At the r²SCAN+rVV10 level, the reaction In-O + CH3OH → In-OCH3 + H-O of one molecule with one In-O bond in a-In2O3 (one representative 2.19 Å bond, the attacked indium having 6 O neighbours and the leaving O having 4 In neighbours at 97°, 98° and 99° from the bond, before exposure to the molecule) (remark: a learned potential made the glass) shows a Bader charge on In at the site of attack of 1.93 e and a Bader charge of the leaving oxygen of -1.27 e.
According to r²SCAN+rVV10, the reaction In-O + NH3 → In-NH2 + H-O of one molecule with one In-O bond in a-InGaZnO4 (at one 2.19 Å bond picked as typical, with the attacked In bonded to 6 O, and the leaving O to 4 In at angles of 108°, 112° and 139° to the bond, with the molecule beside it, before it reacts) (remark: a learned potential made the glass) has a Bader charge on In at the site of attack of 1.98 e, a Bader charge of the leaving oxygen of -1.27 e, a Bader charge of the molecule-derived N of -1.31 e and a Bader charge q(H) of the transferred atom of 0.47 e.